Simulation summary

[DFT-r2SCAN] NiSi (space group Pnma), C-N pair (C off-centre on a vacant Ni site and N off-centre on a vacant Ni site), MnP-type structure, 96-site supercell, pair separation 2.58 Å (ideal site separation 2.65 Å), no shared host neighbours, C coordinated by 3 Si and 1 Ni, N by 3 Si: shortest N-Si distance = 1.77 Å, displacement of N off the lattice site = 1.10 Å